DFT results

PBE predicts that a (1 0 0)-oriented surface of orthorhombic TiSi in Cmmm, No. 65 (3.7 Å film) has a surface energy of 1.60 J/m2.
PBE gives a (11-20)-oriented surface of trigonal ordered Al0.5Ga0.5N in P3m1, No. 156 (4.7 Å film) (remark: doubtful: it includes the strain energy of another functional's geometry) a surface energy of 2.08 J/m2.
LDA predicts that a (11-20)-oriented surface of trigonal LaYO3 in P-3m1, No. 164 (5.6 Å film) has a surface energy of 1.46 J/m2.
PBEsol predicts that a (11-20)-oriented surface of rhombohedral AuAlTe2 in R3m, No. 160 (4.5 Å film) has a surface energy of 0.08 J/m2.
PBE predicts that the (11-20) surface of LiCl in P63mc (9.8 Å film) has a surface energy of 0.20 J/m2.
MACE-MPA-0 (machine-learned potential) predicts that a (1 1 0)-oriented surface of tetragonal RhCoAl2 in P4/mmm, No. 123 (6.2 Å film) has a surface energy of 1.95 J/m2.
r²SCAN predicts that a (0001)-oriented surface of hexagonal Na3Sb (9.5 Å film) (remark: doubtful: it includes the strain energy of another functional's geometry) has a surface energy of 0.29 J/m2.
PBEsol predicts that a (11-20)-oriented surface of wurtzite InN in P6_3mc, No. 186 (7.1 Å film) has a surface energy of 1.44 J/m2.
PET-OMat-S (machine-learned potential) gives the (11-20) surface of 1T-NiTe2 in P-3m1 (9.6 Å film) a surface energy of 0.56 J/m2.
AM05 predicts that the (110) surface of chalcopyrite AgGaS2 in I-42d (5.9 Å film) (remark: doubtful: it includes the strain energy of another functional's geometry) has a surface energy of 0.40 J/m2.
PBE+D4 predicts that a (0 0 1)-oriented surface of monoclinic GaAlO3 (16.8 Å film) (remark: doubtful: it includes the strain energy of another functional's geometry) has a surface energy of 2.37 J/m2.
PBE gives a (0 1 0)-oriented surface of orthorhombic Ag2S in Cmcm, No. 63 (14.8 Å film) a surface energy of 0.13 J/m2.
PET-OMAD-S (machine-learned potential) gives a (11-20)-oriented surface of trigonal Ga2AlP3 in P3m1, No. 156 (5.8 Å film) a surface energy of 0.97 J/m2.
PBE predicts that a (1 1 0)-oriented surface of orthorhombic FePt2Ni in Pmmm, No. 47 (8.6 Å film) (remark: doubtful: it includes the strain energy of another functional's geometry) has a surface energy of 1.64 J/m2.
r²SCAN+SOC gives the (010) surface of IrPtGeSi in Pmc21 (12.2 Å film) (remark: doubtful: it includes the strain energy of another functional's geometry) a surface energy of 2.05 J/m2.
PBEsol gives a (1 1 0)-oriented surface of tetragonal MgZrRuIn in P4mm, No. 99 (9.3 Å film) a surface energy of 1.50 J/m2.
PBEsol predicts that the (11-20) surface of CuPt-ordered In2AsSb in R3m (8.9 Å film) has a surface energy of 0.44 J/m2.
PBEsol predicts that a (1 1 0)-oriented surface of cubic VCoSi in F-43m, No. 216 (9.6 Å film) (remark: doubtful: it includes the strain energy of another functional's geometry) has a surface energy of 2.95 J/m2.
LDA gives a (1 1 0)-oriented surface of orthorhombic MoB4 in Immm, No. 71 (10.1 Å film) (remark: doubtful: it includes the strain energy of another functional's geometry) a surface energy of 2.36 J/m2.
LDA predicts that a (1 0 0)-oriented surface of tetragonal Cu2NI in I-4m2, No. 119 (7.1 Å film) has a surface energy of 0.47 J/m2.
r²SCAN gives the (010) surface of SnGeN2 in Ima2 (11.5 Å film) a surface energy of 1.19 J/m2.
LDA gives a (0 1 0)-oriented surface of orthorhombic CoNiRu in Imm2, No. 44 (5.3 Å film) (remark: doubtful: it includes the strain energy of another functional's geometry) a surface energy of 3.59 J/m2.
PBEsol predicts that the (001) surface of Pd in Fm-3m (3.9 Å film) has a surface energy of 1.91 J/m2. As measured, Pd (fcc, Fm-3m) has a mean surface energy of 2.1 J/m².
PET-OMat-S (machine-learned potential) gives a (10-10)-oriented surface of hexagonal Hf2S in P6_3/mmc, No. 194 (8.8 Å film) a surface energy of 1.86 J/m2.